Within WC, Mg8SnSi2Ge (I4/mmm) (remark: doubtful: it includes the strain energy of another functional's geometry) is found to have a Mg4SiGe–Mg4SnSi mixing energy (P4/mmm endmembers as reference) of 2.113 meV/atom.